DFT results

| crystal | symmetry | case | functional | shortest B–P separation, defect charge 0 [Å] | displacement of B from the lattice site in charge state 0 [Å] |
|---|---|---|---|---|---|
| ordered Ga$_{0.75}$Al$_{0.25}$P | P$\bar{4}$3m | B on the Ga site, alloy with ordered site occupancies | DD-RSH-CAM | 2.06 | 0.01 |